ZrCS (C2/m), -2% biaxial strain in the (001) plane by AM05 -> D(E) averaged from about 0.2 eV below to about 0.2 eV above E_F 0.303 states/eV per atom